First-principles data

baddeleyite-type HfO<sub>2</sub>, H–N defect pair (H<sub>i</sub>–N<sub>i</sub>), total magnetic moment 1 μB for q = +1 and 0 μB for q = 0, metastable configuration at q = +1 by DFT (r2SCAN) (remark: one charge is never the lowest (negative U); the host also self-traps holes; such energies were too low in their lab check) => vertical photoionisation energy for hole release from charge state +1 2.27 eV